We ran r2SCAN on a (010)-oriented surface of Cr2AlB2 (Cmmm) and found that its surface energy γ is 2.37 J/m2.